WCl5 + Al → WCl4 + AlCl reaction with all species adsorbed on W(110)
functional: optB88-vdW//rev-vdW-DF2
remark: this method puts whole depositions too far uphill
reaction energy (each species adsorbed separately): -0.76 eV

SiF3I_ad → SiF2I_ad + F_ad on TiSi2(021) (C49 phase, Si termination, axes b > c > a)
functional: RPBE//rev-vdW-DF2
remark: not checked against measurements; a pose with a barely broken bond is lower
reaction energy (each species adsorbed separately): -0.21 eV

the reaction CH3NCH* → CH2NCH* + H* on Ir(111)
functional: rev-vdW-DF2
remark: not checked against measurements
reaction energy (each species adsorbed separately): 0.19 eV

pristine (100) surface of TiN, reaction MoCl5 → MoCl4* + Cl* at a full inhibitor layer of butanal (bound by butanal → C4H7O* + ½ H2; 5.6 per nm²), 1.78 nm² supercell
functional: optB88-vdW//r2SCAN+rVV10
remark: not checked against measurements; other bonds change too; the inhibitors move aside, over an unknown barrier
reaction energy (from the separated reactants to the adsorbed products): -0.92 eV

dissociation of adsorbed PH3 into PH2* and H* on Si-terminated Mo3Si(110)
functional: r2SCAN+rVV10//rev-vdW-DF2
remark: not checked against measurements
reaction energy (each species adsorbed separately): 0.19 eV

hydroxylated m-HfO2(-111) with 2.3 terminal and 2.3 bridging OH groups per nm², reaction O-H* + HfCp(NMe2)3 → O-Hf(C5H5)(NMe2)2* + HNMe2 (first ligand exchange), 1.31 nm² surface cell
functional: rev-vdW-DF2//r2SCAN+rVV10
remark: not checked against measurements; other bonds change too
reaction energy (from the separated reactants to the separated products): -2.10 eV
reaction energy (from the separated reactants to the adsorbed products, before desorption): -1.78 eV

conversion of surface-bound cyclo[C(O)CCHCHCHCHCHCH] to cyclo[C(O)CCCHCHCHCHCH] by O adatoms, with OH* as co-product, on Cu(111)
functional: optB88-vdW//rev-vdW-DF2
remark: not checked against measurements
reaction energy (each species adsorbed separately): 0.19 eV

a-Ta2O5 with a surface OH coverage of 4.7 per nm², reaction [C2H3O2]* + MoO2Cl2 → Cl* + [C2H3O2]MoO2Cl* at a full inhibitor layer of acetic acid (bound by AcOH + OH* → C2H3O2* + H2O; 3.9 per nm²), less one molecule per cell,, 1.27 nm² supercell
functional: ωB97M-V//r2SCAN+rVV10
remark: not checked against measurements; in the adsorbed product the ligand only bridges to the surface; one patch of a glass that a learned potential made; the slab has a lower form
reaction energy (from the separated reactants to the adsorbed products): -1.31 eV

clean Ru(0001) surface, reaction Ru(C6H6)(chd) → C12H13Ru* + H* (by C-H scission; Ru(C6H6)(chd) = (benzene)(1,3-cyclohexadiene)ruthenium) at a full inhibitor layer of butanethiol (bound by BuSH → C4H9S* + ½ H2; 5.7 per nm²), less one molecule per cell,, 1.57 nm² supercell
functional: rev-vdW-DF2//r2SCAN+rVV10
remark: not checked against measurements
reaction energy (from the separated reactants to the adsorbed products): 0.41 eV

formation of Al(CH3CH(CH2)CH3)Cl* and Cl* from Al(CH3CH(CH2)CH3)Cl2* on the Al3Ti(110) surface terminated by aluminum
functional: r2SCAN+rVV10//rev-vdW-DF2
remark: this method puts whole depositions too far uphill
reaction energy (each species adsorbed separately): 0.22 eV

reaction MoCp(CO)2* → Mo(CO)2* + (Cp)* on Mo(321)
functional: rev-vdW-DF2
remark: this method puts whole depositions too far uphill
reaction energy (each species adsorbed separately): -0.50 eV

the reaction cyclo[CH(Si)CHCHCHCH]* → (Cp)* + Si* on Si-terminated CoSi2(111)
functional: RPBE//rev-vdW-DF2
remark: not checked against measurements
reaction energy (each species adsorbed separately): 0.63 eV

otherwise H-terminated GaN(0001) under +3.0% in-plane strain, reaction CH3* + H* → CH4(g) (recombinative desorption) at two neighbouring top atoms (Ga-CH3 and Ga-H), 0.75 ML H coverage, 1.11 nm² surface cell
functional: r2SCAN+rVV10
remark: not checked against measurements
reaction energy (to the separated products): 2.14 eV
reaction energy (to the adsorbed products, before desorption): 1.84 eV
desorption energy of the gaseous product: 0.31 eV

reaction iPr-dad* → CH3CH(CH3)NCHCNCH(CH3)CH3* + H* on Si-terminated NiSi2(111), iPr-dad: 1,4-diisopropyl-1,4-diazabutadiene
functional: RPBE//rev-vdW-DF2
remark: not checked against measurements
reaction energy (each species adsorbed separately): 0.62 eV

dissociation of adsorbed CH2OH into HCHO* and H* on Al-terminated Al3Ta(110)
functional: r2SCAN+rVV10//rev-vdW-DF2
remark: not checked against measurements
reaction energy (each species adsorbed separately): 0.08 eV

a-SiO2 with a surface OH coverage of 4.1 per nm², reaction O-H* + Ru(C6H6)(chd) → O-Ru(C6H6)(chd·H)* (Ru(C6H6)(chd) = (benzene)(1,3-cyclohexadiene)ruthenium) at a full inhibitor layer of bis(dimethylamino)dimethylsilane (bound by SiMe2(NMe2)2 + H* → SiC4H12N* + C2H7N; 2.1 per nm²), less one molecule per cell,, 1.45 nm² supercell
functional: rev-vdW-DF2//r2SCAN+rVV10
remark: not checked against measurements; one patch of a glass that a learned potential made; the reference layer relaxed to a lower form; the slab has a lower form
reaction energy (from the separated reactants to the adsorbed products): -0.12 eV